Formula & Space group & System & Theory & Remark & Result \\
\hline
perovskite BaZrO$_{3}$:Mg,W (1 Mg_Zr + 1 W_Zr per 8 f.u.) & - & lowest arrangement found, stress-free, space group C2/m, pseudocubic axes a ≤ b ≤ c, single domain at 0 K and fixed strain & r²SCAN+rVV10 with PBEsol's Born charges and ε∞ & this method missed its lab check; its symmetry isn't settled & smallest principal component of the static permittivity tensor 44.0; intermediate principal static dielectric constant 106; max. principal static k-value 111 \\
HfSi2 & Cmcm & free-standing 0.58 nm diameter [001] nanowire, 6 atoms per repeat, as Hf2Si4, in a competing spin state with moments of up to 0.4 μB that sum to 0.8 μB & r2SCAN & its moments are unsure & total energy relative to the non-spin-polarised solution (per cell of 6 atoms) -0.022 eV \\
surface obtained by adding 4.4 Cl atoms per nm² to bare Al(110) & - & recoil ejection of AlCl from the surface, kick along the outward normal to the group fragment of 1 Al and 1 Cl as a whole with ligands that it shared with its neighbours, which has 7 Al-Al, 1 Al-Cl and 1 Cl-Al bonds to the surface and whose Al lies 2.12 Å below the highest atom, 0.90 nm² cell at 0 K & r²SCAN+rVV10 on r²SCAN geometries & the same calculation in r2SCAN missed its lab check on differences between elements' cohesive energies & frozen-atom removal energy (to take neutral fragment of 1 Al and 1 Cl far away with every atom frozen) 3.15 eV \\
wurtzite AlN & P63mc & Zr on Al's site next to Zr on Al's site, charge -1, spin 1/2, about Cs symmetry, nucleus: Zr with 5 N at 2.11 to 2.62 Å, part of the defect and with the most spin & PBEsol on HSE06 geometries & hardly checked against measurements for such a metal; the orbital term is left out, and may be large; the isotropic part lacks core polarization & ⁹¹Zr dipolar hyperfine term T (A∥ = a$_{iso}$ + 2T) 9.26 MHz \\
the reactant complex of the gas-phase protolysis RhF6 + CH3SH → Rh(CH3S)F5 + HF & - & quartet & ωB97M-V//ωB97X-D3(BJ) & not checked against measurements & enthalpy change from the free reactants at 298 K -203.4 kJ/mol \\
gas-phase dissociation WOCl4(py)⁺ → WOCl3(py) + Cl⁺ & - & py: pyridine & ωB97M-V//ωB97X-D3(BJ) & not checked against measurements & dissociation energy at 0 K 5.87 eV \\
Janus MoSSe homobilayer with atomic sequence Se-Mo-S-S-Mo-Se and stacking sequence AbA BcB from bottom to top & - & at +4% biaxial strain, sites lettered from the bottom, anions in capitals & r²SCAN+rVV10 & not checked against measurements & valence band maximum at the Γ point with respect to the top-surface vacuum level -4.773 eV; VBM weight on layer 1 from the bottom 46 %; VBM weight on layer 2 from the bottom 54 %; E$_{CBM}$(K) − E$_{vac}$ (top side) -4.521 eV; projected weight of the lowest-energy conduction band state on layer 1 from the bottom 100 %; projected weight of the lowest-energy conduction band state on layer 2 from the bottom 0.00 % \\
rhodium interstitial in amorphous La$_{2}$Si$_{2}$O$_{7}$ & - & charge 0, mean over cells' lowest sites & r2SCAN & not checked against measurements; a learned potential made the glass & solution energy relative to bulk Rh 2.34 eV; solution energy (atomic Rh reference) -3.07 eV \\